Relaxed structures from a DFT study of interstitial Rh in GaAs (F-43m)

They can include metastable forms and reference structures, such as a clean host or a free molecule. Learned potentials proposed many of the starting structures, and made any amorphous part.

A periodic cell (As128Ga128Rh, charge +1, net moment 2 μB), relaxed in DD-r2SCAN (8.6% exact exchange):
257
Lattice="-11.3151 11.3151 11.3151 11.3151 -11.3151 11.3151 11.3151 11.3151 -11.3151" pbc="T T T"
As 12.727 9.9 -9.902
Ga 11.312 8.487 -8.486
Ga 8.482 11.311 -8.484
As 7.071 7.072 -7.072
As 12.727 7.073 -7.072
As 9.899 9.9 -7.071
As 7.071 12.727 -7.068
Ga 11.314 5.659 -5.657
Ga 8.485 8.485 -5.657
Ga 14.138 8.489 -5.659
Ga 5.659 11.312 -5.654
Ga 11.311 11.311 -5.652
Ga 8.482 14.142 -5.653
Ga 5.654 16.97 -5.653
As 7.072 4.245 -4.241
As 12.727 4.245 -4.241
As 4.245 7.071 -4.242
As 9.899 7.072 -4.243
As 15.553 7.073 -4.242
As 7.072 9.899 -4.241
As 12.727 9.899 -4.241
As 4.25 12.738 -4.245
As 9.899 12.729 -4.242
As 4.241 18.387 -4.242
Ga 11.314 2.829 -2.827
Ga 8.487 5.658 -2.828
Ga 14.138 5.659 -2.827
Ga 5.661 8.485 -2.827
Ga 11.312 8.486 -2.828
Ga 2.848 11.336 -2.816
Ga 8.485 11.315 -2.827
Ga 5.661 14.149 -2.825
Ga 2.827 16.973 -2.827
As 7.071 1.414 -1.415
As 12.727 1.414 -1.413
As 18.386 1.411 -1.413
As 4.245 4.244 -1.415
As 9.899 4.243 -1.414
As 15.553 4.244 -1.413
As 1.426 7.072 -1.414
As 7.072 7.072 -1.414
As 12.726 7.072 -1.414
As 4.245 9.9 -1.413
As 9.899 9.901 -1.414
As 1.412 12.733 -1.413
As 7.071 12.73 -1.413
As 4.242 15.559 -1.413
As 1.413 18.387 -1.414
Ga 11.312 0 0
Ga 16.969 -0.004 0.003
Ga 2.848 2.808 -0.011
Ga 8.485 2.829 -0.001
Ga 14.138 2.827 0.003
Ga 19.783 2.824 0.018
Ga 16.966 5.641 0.018
Ga 5.661 5.659 -0.001
Ga 11.312 5.658 0
Ga 2.832 8.503 0.017
Ga 8.487 8.486 0
Ga 14.138 8.485 -0.001
Ga 0.015 11.32 0.017
Ga 5.66 11.317 0.003
Ga 2.829 14.148 0.003
Ga 0.073 5.583 0.075
As 12.727 -1.415 1.414
As 4.25 1.406 1.417
As 9.899 1.415 1.414
As 15.554 1.412 1.414
As 21.213 1.411 1.414
As 7.072 4.245 1.413
As 12.726 4.245 1.413
As 18.374 4.232 1.426
As -1.416 7.072 1.428
As 4.245 7.073 1.414
As 9.899 7.072 1.415
As 15.553 7.071 1.414
As 1.424 9.912 1.426
As 7.072 9.899 1.413
As 12.727 9.9 1.414
As -1.415 12.733 1.414
As 4.245 12.733 1.414
As 1.411 15.56 1.413
As -1.416 18.387 1.415
As 1.46 4.196 1.462
Ga 5.654 -2.826 2.825
Ga 2.825 -0.002 2.826
Ga 8.482 0.002 2.825
Ga 14.14 -0.002 2.827
Ga 5.659 2.832 2.826
Ga 11.311 2.834 2.825
Ga 16.958 2.816 2.842
Ga 8.485 5.659 2.829
Ga 14.138 5.655 2.831
Ga 0.015 8.504 2.834
Ga 5.66 8.489 2.831
Ga 11.314 8.485 2.829
Ga -2.819 11.336 2.85
Ga 2.84 11.328 2.842
Ga 8.488 11.311 2.825
Ga 0.001 14.148 2.831
Ga 5.659 14.147 2.827
Ga -2.829 16.973 2.829
Ga 2.823 16.976 2.825
Ga -0.013 2.808 2.85
Ga 2.848 5.67 2.85
As 7.071 -4.242 4.24
As 4.239 -1.415 4.241
As 9.898 -1.415 4.24
As 15.565 -1.412 4.235
As 7.071 1.417 4.24
As 12.73 1.423 4.235
As -1.417 4.244 4.247
As 9.899 4.244 4.243
As 15.554 4.244 4.247
As -4.244 7.071 4.247
As 1.412 7.073 4.247
As 7.071 7.073 4.244
As 12.727 7.072 4.244
As -1.415 9.9 4.247
As 4.244 9.9 4.246
As 9.9 9.9 4.243
As 1.412 12.733 4.247
As 7.068 12.721 4.235
As -1.415 15.559 4.244
As 4.233 15.556 4.235
As 1.415 1.406 4.252
As 4.25 4.241 4.252
As -4.247 12.738 4.252
Ga 14.163 -2.841 5.637
Ga 5.643 0.013 5.645
Ga 11.302 0.021 5.637
Ga 8.497 14.123 5.637
Ga 5.635 16.985 5.637
Ga 8.468 -2.812 5.653
Ga 2.825 2.832 5.66
Ga 8.482 2.833 5.656
Ga 14.14 2.832 5.661
Ga -0.003 5.659 5.663
Ga 5.661 5.661 5.662
Ga 11.312 5.658 5.658
Ga -2.829 8.485 5.663
Ga 2.829 8.489 5.662
Ga 8.486 8.487 5.658
Ga 14.138 8.484 5.663
Ga -5.656 11.312 5.66
Ga 0.001 11.317 5.662
Ga 5.659 11.313 5.661
Ga 11.316 11.311 5.656
Ga -2.827 14.149 5.663
Ga 2.825 14.147 5.661
Ga -5.655 16.97 5.656
As 12.775 -1.367 7.025
As 7.023 15.511 7.025
As 9.899 -4.243 7.059
As 7.059 -1.403 7.061
As 4.239 1.417 7.073
As 9.898 1.418 7.073
As -4.243 4.245 7.074
As 1.412 4.245 7.073
As 7.072 4.245 7.074
As 12.727 4.245 7.074
As -1.416 7.072 7.074
As 4.242 7.073 7.073
As 9.899 7.072 7.072
As -4.243 9.9 7.073
As 1.411 9.899 7.074
As 7.072 9.9 7.074
As 12.726 9.899 7.074
As -7.07 12.727 7.073
As -1.415 12.73 7.073
As 4.233 12.721 7.07
As 9.9 12.726 7.073
Ga 8.41 -5.732 8.412
Ga 11.388 -2.754 8.412
Ga 14.148 -5.674 8.47
Ga 5.651 -2.811 8.47
Ga 2.823 0.002 8.484
Ga 8.468 0.005 8.47
Ga -0.003 2.829 8.487
Ga 5.654 2.833 8.484
Ga 11.312 2.834 8.488
Ga -2.83 5.658 8.489
Ga 2.827 5.659 8.487
Ga 8.485 5.66 8.487
Ga -5.659 8.485 8.487
Ga -0.002 8.486 8.489
Ga 5.656 8.487 8.488
Ga 11.313 8.485 8.487
Ga -8.486 11.311 8.484
Ga -2.829 11.315 8.487
Ga 2.823 11.311 8.49
Ga 8.486 11.311 8.488
Ga -5.655 14.142 8.484
Ga 5.635 14.123 8.499
As 9.899 -7.085 9.901
As 7.057 -4.243 9.901
Rh 9.899 -4.244 9.901
As 4.238 -1.415 9.9
As 9.899 -1.401 9.901
As 1.412 1.415 9.901
As 7.071 1.418 9.9
As -1.416 4.243 9.901
As 4.241 4.244 9.9
As 9.899 4.245 9.901
As -4.245 7.072 9.901
As 1.413 7.072 9.901
As 7.07 7.072 9.901
As -7.073 9.9 9.901
As -1.416 9.901 9.901
As 4.241 9.9 9.902
As 9.899 9.899 9.901
Ga -0.001 0 11.314
Ga 5.635 0.021 11.304
Ga -2.829 2.829 11.316
Ga 2.823 2.833 11.312
Ga 8.486 2.834 11.314
Ga -5.659 5.659 11.316
Ga -0.002 5.658 11.313
Ga 5.656 5.658 11.314
Ga 11.313 5.66 11.315
Ga -8.488 8.487 11.314
Ga -2.829 8.486 11.314
Ga 2.827 8.485 11.316
Ga 8.485 8.484 11.315
Ga -5.654 11.311 11.313
Ga 11.312 11.311 11.314
Ga 8.41 -2.754 11.39
As -1.415 1.414 12.729
As 4.233 1.423 12.732
As -4.243 4.245 12.729
As 1.411 4.245 12.728
As 7.072 4.244 12.728
As -7.074 7.073 12.729
As -1.416 7.072 12.728
As 4.242 7.072 12.729
As -4.242 9.899 12.728
As 7.073 9.899 12.728
As 7.023 -1.367 12.777
Ga 8.468 -5.674 14.15
Ga 2.825 -0.003 14.142
Ga 0.001 2.827 14.14
Ga 5.659 2.831 14.141
Ga -2.829 5.659 14.14
Ga 2.829 5.655 14.14
Ga -0.002 8.485 14.14
Ga 5.661 8.483 14.14
Ga 5.635 -2.84 14.165
As 4.233 -1.412 15.567
As 1.412 1.412 15.556
As -1.415 4.244 15.555
As 4.245 4.244 15.556
As 1.412 7.071 15.555
Ga 2.84 2.816 16.96
Ga 0.016 5.641 16.968
As 1.425 4.232 18.376
Ga 0.016 2.823 19.785
As 1.412 1.411 21.215

A periodic cell (As128Ga128Rh, net moment 1 μB), relaxed in DD-r2SCAN (8.6% exact exchange):
257
Lattice="-11.3151 11.3151 11.3151 11.3151 -11.3151 11.3151 11.3151 11.3151 -11.3151" pbc="T T T"
As 9.905 12.694 -9.88
Ga 11.318 8.48 -8.479
Ga 8.486 11.293 -8.471
As 7.068 7.071 -7.066
As 12.735 7.071 -7.063
As 9.902 9.886 -7.059
As 7.075 12.723 -7.07
Ga 5.653 5.657 -5.653
Ga 5.66 11.315 -5.655
Ga 11.318 5.662 -5.647
Ga 8.484 8.479 -5.647
As 7.068 4.248 -4.235
As 12.734 4.244 -4.238
As 9.901 7.071 -4.233
As 7.068 9.898 -4.238
As 4.257 12.746 -4.247
As 9.9 12.728 -4.243
Ga 5.655 2.828 -2.825
Ga 11.316 2.828 -2.828
Ga 8.484 5.659 -2.821
Ga 14.151 5.659 -2.827
Ga 5.65 8.485 -2.826
Ga 11.317 8.49 -2.826
Ga 2.852 11.349 -2.816
Ga 8.484 11.315 -2.828
Ga 5.668 14.155 -2.828
Ga 2.834 16.976 -2.83
As 7.071 1.412 -1.415
As 12.729 1.412 -1.414
As 4.237 4.242 -1.415
As 9.9 4.24 -1.414
As 15.563 4.242 -1.413
As 7.067 7.074 -1.412
As 12.734 7.074 -1.416
As 4.237 9.901 -1.411
As 9.9 9.903 -1.414
As 7.071 12.731 -1.413
As 1.427 12.758 -1.412
As 4.254 15.569 -1.414
As 1.417 18.386 -1.414
Ga 5.658 -0.002 0.001
Ga 11.313 0 0.002
Ga 19.785 2.747 0.016
Ga 2.826 2.824 -0.002
Ga 8.484 2.828 0
Ga 14.145 2.827 -0.003
Ga 5.649 5.659 -0.002
Ga 11.316 5.659 -0.007
Ga 2.808 8.49 0.001
Ga 8.483 8.49 -0.002
Ga 5.654 11.317 0
Ga 0.011 11.361 0.012
Ga 2.84 14.162 0.003
Ga 0.002 16.975 0.003
Ga 0.004 22.611 0.005
As 7.073 -1.413 1.417
As 12.724 -1.417 1.418
As 4.242 1.412 1.414
As 9.899 1.416 1.415
As 15.556 1.408 1.411
As 1.406 4.241 1.407
As 7.067 4.244 1.41
As 12.733 4.248 1.407
As 18.393 4.212 1.408
As 4.234 7.076 1.409
As 9.899 7.071 1.404
As 1.41 9.917 1.41
As 7.069 9.902 1.413
As 4.244 12.735 1.415
As -1.413 12.758 1.428
As 1.42 15.567 1.421
As -1.414 18.386 1.418
As 1.419 21.204 1.42
Ga 5.662 -2.827 2.835
Ga 11.312 -2.83 2.836
Ga 2.829 -0.002 2.83
Ga 8.486 0.002 2.832
Ga 14.141 0 2.826
Ga -0.003 2.824 2.827
Ga 5.654 2.829 2.826
Ga 11.314 2.84 2.818
Ga 16.972 2.817 2.829
Ga 2.82 5.661 2.821
Ga 8.482 5.662 2.819
Ga 14.148 5.657 2.825
Ga 0 8.49 2.809
Ga 5.651 8.488 2.824
Ga 11.316 8.479 2.818
Ga 2.829 11.322 2.829
Ga 8.485 11.313 2.827
Ga 5.66 14.145 2.832
Ga 0.002 14.162 2.841
Ga -2.83 16.976 2.835
Ga 2.836 16.975 2.837
Ga -2.817 11.349 2.853
As 4.245 -1.412 4.246
As 9.897 -1.414 4.249
As 15.565 -1.411 4.236
As 1.413 1.412 4.243
As 7.071 1.42 4.242
As 12.732 1.431 4.229
As -1.416 4.242 4.238
As 4.235 4.244 4.236
As 15.563 4.243 4.238
As 9.9 4.254 4.232
As 1.408 7.076 4.235
As 7.065 7.071 4.235
As 12.732 7.071 4.238
As -1.412 9.901 4.238
As 4.24 9.903 4.241
As 9.898 9.886 4.231
As 1.414 12.735 4.245
As 7.072 12.727 4.244
As 7.077 -4.239 4.252
As 12.724 -4.248 4.252
As -4.247 12.746 4.257
As -1.415 15.569 4.255
As 4.25 15.559 4.251
Ga 14.159 -2.835 5.642
Ga 11.302 0.034 5.634
Ga 8.483 2.847 5.645
Ga 5.649 5.66 5.65
Ga 11.314 11.293 5.642
Ga 5.665 -5.655 5.666
Ga 11.321 -5.673 5.676
Ga 2.834 -2.827 5.663
Ga 8.486 -2.825 5.678
Ga 0 -0.002 5.659
Ga 5.657 0.006 5.657
Ga -2.826 2.828 5.656
Ga 2.825 2.829 5.655
Ga 14.146 2.836 5.655
Ga -5.654 5.657 5.653
Ga -0.002 5.659 5.65
Ga 11.315 5.661 5.652
Ga -2.827 8.485 5.651
Ga 2.823 8.488 5.652
Ga 8.482 8.479 5.651
Ga 14.142 8.483 5.659
Ga -5.656 11.315 5.661
Ga -0.001 11.317 5.655
Ga 5.656 11.313 5.657
Ga 2.831 14.145 5.661
Ga 8.488 14.139 5.659
Ga -2.829 14.155 5.669
As 12.782 -1.343 7.019
As 7.079 -7.074 7.08
As 4.252 -4.239 7.078
As 9.92 -4.233 7.083
As 15.549 -4.248 7.077
As 1.417 -1.413 7.074
As 7.076 -1.398 7.076
As 4.241 1.42 7.072
As 9.898 1.443 7.059
As -4.236 4.248 7.068
As 1.409 4.244 7.067
As 7.065 4.252 7.066
As 12.733 4.252 7.068
As -7.067 7.071 7.069
As -1.413 7.074 7.067
As 4.234 7.071 7.066
As 9.899 7.071 7.069
As -4.239 9.898 7.069
As 1.412 9.902 7.07
As 7.066 9.889 7.067
As 12.729 9.893 7.072
As -7.071 12.723 7.076
As -1.414 12.731 7.072
As 4.243 12.727 7.073
As 9.895 12.693 7.051
Ga 11.384 -2.693 8.417
Ga 8.525 -5.723 8.525
Ga 14.125 -5.673 8.48
Ga 5.677 -2.825 8.487
Ga 2.831 0.002 8.486
Ga 8.474 0.046 8.475
Ga -0.001 2.828 8.485
Ga 5.645 2.847 8.484
Ga 11.318 2.842 8.483
Ga -2.822 5.659 8.485
Ga 2.818 5.662 8.483
Ga 8.483 5.66 8.484
Ga -5.648 8.479 8.485
Ga -0.003 8.49 8.484
Ga 5.65 8.479 8.483
Ga 11.315 8.481 8.486
Ga -8.472 11.293 8.487
Ga -2.828 11.315 8.485
Ga 2.827 11.313 8.486
Ga 8.481 11.296 8.482
Ga 5.659 14.139 8.489
As 9.9 -7.223 9.901
As 7.082 -4.233 9.92
As 12.718 -4.233 9.882
Rh 9.901 -4 9.902
As 4.248 -1.414 9.898
As 9.9 -1.304 9.9
As 1.414 1.416 9.9
As 7.058 1.443 9.899
As -1.415 4.24 9.901
As 9.9 4.25 9.901
As 4.231 4.254 9.901
As -4.233 7.071 9.902
As 1.403 7.071 9.9
As 7.068 7.071 9.9
As -7.06 9.886 9.903
As -1.415 9.903 9.901
As 4.23 9.886 9.899
As 9.9 9.892 9.901
As -9.88 12.694 9.906
As 7.05 12.693 9.895
Ga 5.675 -5.673 11.322
Ga 11.275 -5.723 11.276
Ga 2.835 -2.83 11.313
Ga 0.001 0 11.314
Ga 5.633 0.034 11.303
Ga -2.829 2.828 11.317
Ga 2.817 2.84 11.315
Ga 8.482 2.842 11.319
Ga -5.648 5.662 11.319
Ga -0.008 5.659 11.317
Ga 5.651 5.661 11.316
Ga -8.48 8.48 11.319
Ga -2.827 8.49 11.318
Ga 2.818 8.479 11.317
Ga 8.485 8.481 11.316
Ga 5.642 11.293 11.315
Ga 8.416 -2.693 11.385
As 4.251 -4.248 12.725
As 9.881 -4.233 12.719
As 1.417 -1.417 12.725
As -1.414 1.412 12.73
As 4.229 1.431 12.733
As -4.239 4.244 12.734
As 1.406 4.248 12.733
As 7.067 4.252 12.734
As -7.064 7.071 12.736
As -1.417 7.074 12.734
As 4.237 7.071 12.733
As 7.071 9.893 12.73
As 7.018 -1.343 12.783
Ga 8.48 -5.673 14.126
Ga 2.825 0 14.142
Ga -0.004 2.827 14.146
Ga 5.654 2.836 14.147
Ga 2.824 5.657 14.148
Ga 5.659 8.483 14.142
Ga 5.641 -2.835 14.16
Ga -2.827 5.659 14.152
As 7.076 -4.248 15.55
As 4.236 -1.411 15.566
As 1.41 1.408 15.557
As -1.414 4.242 15.564
As 4.238 4.243 15.564
Ga 2.828 2.817 16.972
As 1.407 4.212 18.394
Ga 0.015 2.747 19.785

A periodic cell (As128Ga128Rh, charge -1), relaxed in DD-r2SCAN (8.6% exact exchange):
257
Lattice="-11.3151 11.3151 11.3151 11.3151 -11.3151 11.3151 11.3151 11.3151 -11.3151" pbc="T T T"
Ga 8.49 11.311 -8.489
As 7.072 7.074 -7.073
As 9.904 9.897 -7.073
As 7.079 12.721 -7.071
Ga 5.658 5.659 -5.659
Ga 11.314 5.659 -5.659
Ga 8.488 8.486 -5.658
Ga 5.661 11.312 -5.656
As 12.725 4.246 -4.242
As 7.082 4.253 -4.245
As 9.903 7.075 -4.243
As 7.073 9.898 -4.243
As 12.726 9.898 -4.243
As 4.251 12.721 -4.238
Ga 5.669 2.843 -2.831
Ga 11.313 2.828 -2.83
Ga 16.972 2.829 -2.83
Ga 8.492 5.661 -2.828
Ga 14.142 5.659 -2.826
Ga 5.653 8.484 -2.833
Ga 11.313 8.488 -2.825
Ga 2.833 11.312 -2.824
Ga 8.485 11.316 -2.828
Ga 5.655 14.146 -2.822
As 1.419 1.43 -1.396
As 7.072 1.417 -1.413
As 18.387 1.414 -1.415
As 4.244 4.246 -1.413
As 9.902 4.242 -1.413
As 15.559 4.242 -1.418
As 7.066 7.072 -1.422
As 12.728 7.072 -1.412
As 4.245 9.897 -1.412
As 9.897 9.903 -1.415
As 1.419 12.721 -1.406
As 7.071 12.73 -1.413
As 4.234 15.567 -1.423
As 1.414 18.387 -1.396
Ga 5.667 0 0.01
Ga 11.311 0 0
Ga 16.974 -0.001 0
Ga 2.825 2.843 0.012
Ga 8.486 2.829 0.002
Ga 14.14 2.817 -0.014
Ga -0.002 5.659 0.001
Ga 5.657 5.659 0
Ga 11.314 5.658 0.005
Ga 2.824 8.484 -0.003
Ga 8.475 8.486 -0.008
Ga 0.001 11.312 0.004
Ga 5.661 11.312 0.005
Ga 2.835 14.146 -0.002
Ga 8.488 14.139 0.005
Ga 0.013 16.972 0.011
Ga 5.655 16.966 -0.002
Ga 2.829 19.788 0.011
As 1.413 -1.413 1.411
As 7.08 -1.415 1.423
As 12.727 -1.413 1.415
As -1.413 1.412 1.413
As 4.243 1.417 1.416
As 9.903 1.416 1.417
As 15.558 1.413 1.412
As 7.072 4.244 1.415
As 12.734 4.225 1.399
As 1.412 4.253 1.425
As -1.416 7.074 1.415
As 4.235 7.072 1.409
As 9.884 7.074 1.397
As 1.413 9.898 1.416
As 7.074 9.903 1.417
As -1.415 12.721 1.423
As 4.244 12.73 1.414
As 9.898 12.727 1.417
As 1.419 15.55 1.423
Ga 5.661 -2.83 2.832
Ga 11.315 -2.828 2.831
Ga 16.972 -2.825 2.829
Ga 2.826 0 2.825
Ga 8.49 0.003 2.833
Ga 14.141 0.004 2.829
Ga -0.004 2.829 2.829
Ga 5.659 2.829 2.83
Ga 11.309 2.841 2.835
Ga 16.982 2.819 2.829
Ga 14.206 5.595 2.795
Ga 2.829 5.661 2.835
Ga 8.487 5.663 2.83
Ga -0.001 8.486 2.831
Ga 5.649 8.486 2.818
Ga 11.329 8.471 2.801
Ga -2.832 11.311 2.833
Ga 2.828 11.316 2.828
Ga 0.001 14.14 2.832
Ga 5.661 14.139 2.832
Ga 2.833 16.968 2.832
Ga 0.001 19.799 2.824
Ga 8.508 11.293 2.851
As 12.776 7.024 4.086
As 7.073 -4.243 4.246
As 12.726 -4.243 4.246
As 4.241 -1.414 4.241
As 9.904 -1.413 4.247
As 15.556 -1.412 4.243
As 1.412 1.414 4.242
As 7.074 1.416 4.246
As 12.729 1.418 4.242
As -1.417 4.244 4.243
As 4.243 4.242 4.246
As 9.905 4.26 4.248
As 1.414 7.075 4.246
As 7.054 7.074 4.227
As -1.416 9.897 4.247
As 4.242 9.903 4.241
As -4.245 12.727 4.246
As 1.413 12.728 4.246
As 7.074 12.727 4.241
As -1.415 15.559 4.241
As 4.245 15.556 4.247
As 1.415 18.386 4.242
As 15.582 4.219 4.261
As 9.927 9.874 4.27
Ga 5.653 -5.653 5.66
Ga 2.826 -2.828 5.656
Ga 8.488 -2.828 5.658
Ga 14.142 -2.827 5.657
Ga 0 -0.002 5.657
Ga 5.657 0 5.654
Ga 11.316 0.005 5.66
Ga -2.826 2.825 5.659
Ga 2.827 2.828 5.656
Ga 8.491 2.841 5.652
Ga 14.144 2.818 5.671
Ga -5.647 5.657 5.671
Ga -0.002 5.659 5.657
Ga 5.662 5.658 5.657
Ga 11.325 5.658 5.668
Ga -2.834 8.484 5.66
Ga 2.832 8.488 5.657
Ga 8.458 8.471 5.673
Ga 14.143 8.476 5.668
Ga -0.001 11.313 5.658
Ga 5.649 11.326 5.658
Ga -2.83 14.144 5.654
Ga 2.824 14.148 5.66
Ga 8.475 14.152 5.658
Rh 11.752 8.05 6.094
As 7.066 -7.064 7.072
As 4.239 -4.24 7.073
As 9.903 -4.243 7.069
As 15.554 -4.244 7.069
As 7.072 -1.413 7.07
As 12.73 -1.413 7.073
As -1.412 1.412 7.072
As 4.233 1.404 7.07
As 9.899 1.418 7.072
As -4.235 4.235 7.077
As 1.415 4.246 7.069
As 7.055 4.225 7.077
As 12.729 4.225 7.072
As 9.743 7.024 7.119
As -7.054 7.072 7.072
As -1.417 7.071 7.073
As 4.245 7.072 7.072
As -4.247 9.902 7.072
As 1.414 9.898 7.07
As 7.054 9.917 7.07
As -7.054 12.745 7.077
As -1.416 12.729 7.07
As 4.235 12.735 7.072
Ga 8.492 -5.658 8.483
Ga 14.142 -5.66 8.485
Ga 5.658 -2.827 8.485
Ga 11.314 -2.827 8.485
Ga 2.825 -0.006 8.487
Ga 8.486 0.004 8.485
Ga 0.002 2.832 8.482
Ga 5.643 2.817 8.484
Ga 11.328 2.818 8.487
Ga 8.452 5.595 8.549
Ga -2.826 5.653 8.491
Ga 2.83 5.659 8.485
Ga 14.126 5.675 8.469
Ga -5.647 8.473 8.487
Ga -0.002 8.487 8.485
Ga 5.662 8.487 8.486
Ga 11.324 8.476 8.486
Ga -8.424 11.349 8.549
Ga -2.833 11.315 8.485
Ga 2.829 11.309 8.483
Ga 8.487 11.314 8.481
As 9.902 -7.073 9.902
As 7.081 -4.241 9.891
As 12.725 -4.244 9.898
As 4.244 -1.417 9.902
As 9.9 -1.412 9.9
As 1.414 1.42 9.893
As 7.069 1.413 9.902
As -1.412 4.241 9.903
As 4.239 4.242 9.903
As 9.918 4.219 9.925
As -4.235 7.067 9.909
As 1.415 7.075 9.898
As 7.055 7.067 9.919
As -7.048 9.883 9.925
As -1.417 9.901 9.9
As 4.243 9.898 9.902
As 9.905 9.896 9.884
As 1.412 12.719 9.891
Ga 8.486 -8.488 11.315
Ga 5.668 -5.655 11.301
Ga 2.828 -2.828 11.32
Ga 8.485 -2.825 11.315
Ga 0 0.011 11.307
Ga 5.657 -0.001 11.317
Ga 2.827 2.829 11.315
Ga 8.486 2.819 11.325
Ga 0.002 5.662 11.312
Ga 5.643 5.66 11.327
Ga -2.826 8.485 11.319
Ga 2.827 8.488 11.316
Ga 8.491 8.492 11.303
Ga 11.309 11.31 11.303
As 7.072 -7.073 12.727
As 4.261 -4.248 12.714
As 1.411 -1.398 12.712
As 7.07 -1.417 12.732
As 4.241 1.414 12.73
As -4.244 4.242 12.729
As 7.069 4.242 12.731
As 1.414 4.251 12.724
As -7.064 7.067 12.738
As -1.412 7.072 12.732
As 4.233 7.074 12.74
As 9.899 7.072 12.726
As 7.074 9.898 12.728
Ga 8.482 -5.656 14.144
Ga 5.645 -2.823 14.15
Ga 2.823 -0.001 14.145
Ga 0 2.837 14.133
Ga 5.657 2.827 14.145
Ga -2.83 5.657 14.144
Ga 8.486 5.659 14.14
Ga 2.825 5.657 14.15
As 1.411 1.432 15.542
As 7.068 -4.243 15.557
As 4.226 -1.419 15.563
As -1.418 4.244 15.556
As 4.244 4.242 15.561
Ga 0.014 0.028 16.988
Ga 5.644 -0.006 16.967
Ga 2.828 2.824 16.972
Ga -0.002 5.654 16.972
As 1.461 -1.256 18.435
As -1.431 1.432 18.385
As 1.413 4.241 18.387
Ga -0.001 2.824 19.801
